Simulation summary

Compound & Space group & Functional & Remark & Electron effective mass [m_e] \\
\hline
Mo2Se3Te & Imm2 & rev-vdW-DF2 & doubtful & 0.55 \\